First-principles data

When Al1 C2 V5 in Immm, orthorhombic is calculated with r²SCAN, the shear modulus is 106 GPa, the Young's modulus is 274 GPa, the Poisson ratio is 0.30, the density is 5.55 g/cm³, the hydrostatic bulk modulus is 223 GPa and the universal anisotropy index is 0.42. When Ni3 O8 in R-3, rhombohedral is calculated with r2SCAN+U, the shear modulus is 75.0 GPa, the Young's modulus is 187 GPa, the Poisson ratio is 0.25, the density is 4.88 g/cm³, the hydrostatic bulk modulus is 123 GPa and the universal anisotropy index is 0.35. We ran r²SCAN on Al2 Co2 Fe2 Hf1 Ti1 in P-4m2, tetragonal and found that its shear modulus is 141 GPa, its Young's modulus is 341 GPa, its Poisson ratio is 0.21, its density is 8.38 g/cm³, its hydrostatic bulk modulus is 199 GPa and its universal anisotropy index is 0.00. When LiAlGe in F-43m is calculated with r²SCAN, the shear modulus is 58.7 GPa, the Young's modulus is 134 GPa, the Poisson ratio is 0.14, the density is 3.33 g/cm³, the hydrostatic bulk modulus is 62.4 GPa and the universal anisotropy index is 0.03. We ran r2SCAN+rVV10 on rock-salt PrBi and found that its shear modulus is 33.3 GPa, its Young's modulus is 83.3 GPa, its Poisson ratio is 0.25, its density is 8.38 g/cm³, its hydrostatic bulk modulus is 55.9 GPa and its universal anisotropy index is 1.6. When Mg1 S2 Zn1 in Cm, monoclinic is calculated with r²SCAN, the shear modulus is 26.6 GPa, the Young's modulus is 70.7 GPa, the Poisson ratio is 0.33, the density is 3.03 g/cm³, the hydrostatic bulk modulus is 68.3 GPa and the universal anisotropy index is 1.1. We ran r²SCAN on Pr3InO in Pm-3m and found that its shear modulus is 45.0 GPa, its Young's modulus is 113 GPa, its Poisson ratio is 0.26, its density is 7.27 g/cm³, its hydrostatic bulk modulus is 77.0 GPa and its universal anisotropy index is 0.04. When B2 Lu1 Rh3 in P6/mmm, hexagonal is calculated with r²SCAN, the shear modulus is 115 GPa, the Young's modulus is 295 GPa, the Poisson ratio is 0.29, the density is 10.9 g/cm³, the hydrostatic bulk modulus is 232 GPa and the universal anisotropy index is 0.20. We ran r²SCAN on α-Zn2P2O7 in C2/c and found that its shear modulus is 51.5 GPa, its Young's modulus is 134 GPa, its Poisson ratio is 0.30, its density is 4.16 g/cm³, its hydrostatic bulk modulus is 102 GPa and its universal anisotropy index is 0.66. Measurements on Zn2P2O7 (α, C2/c) find a density of 4.13 g/cm³ (single crystal, X-ray density, X-ray diffraction). We ran r2SCAN+rVV10 on Al1 Li2 Se4 Tl1 in I-4, tetragonal and found that its shear modulus is 15.6 GPa, its Young's modulus is 41.1 GPa, its Poisson ratio is 0.31, its density is 4.70 g/cm³, its hydrostatic bulk modulus is 36.9 GPa and its universal anisotropy index is 1.1. When Hf1 O6 Si2 in C2/c, monoclinic is calculated with r²SCAN, the shear modulus is 61.9 GPa, the Young's modulus is 155 GPa, the Poisson ratio is 0.26, the density is 4.82 g/cm³, the hydrostatic bulk modulus is 105 GPa and the universal anisotropy index is 0.49. When Bi4 Hf2 Ni4 Zr1 in I-42m, tetragonal is calculated with r²SCAN, the shear modulus is 59.4 GPa, the Young's modulus is 150 GPa, the Poisson ratio is 0.26, the density is 10.8 g/cm³, the hydrostatic bulk modulus is 107 GPa and the universal anisotropy index is 0.02. We ran r²SCAN on Ag1 Mg2 Sn1 in P4/mmm, tetragonal and found that its shear modulus is 12.3 GPa, its Young's modulus is 34.4 GPa, its Poisson ratio is 0.40, its density is 5.48 g/cm³, its hydrostatic bulk modulus is 55.8 GPa and its universal anisotropy index is 0.99. We ran r²SCAN on B6 Cr1 Ta2 in P6/mmm, hexagonal and found that its shear modulus is 210 GPa, its Young's modulus is 502 GPa, its Poisson ratio is 0.19, its density is 10.1 g/cm³, its hydrostatic bulk modulus is 268 GPa and its universal anisotropy index is 0.35. We ran r2SCAN+U on Ca1 Co1 F6 Zn1 in P-31c, trigonal and found that its shear modulus is 31.3 GPa, its Young's modulus is 83.6 GPa, its Poisson ratio is 0.33, its density is 3.95 g/cm³, its hydrostatic bulk modulus is 81.2 GPa and its universal anisotropy index is 0.99. We ran r²SCAN on YMg2Ni9 in R-3m and found that its shear modulus is 72.0 GPa, its Young's modulus is 186 GPa, its Poisson ratio is 0.29, its density is 7.08 g/cm³, its hydrostatic bulk modulus is 148 GPa and its universal anisotropy index is 0.20.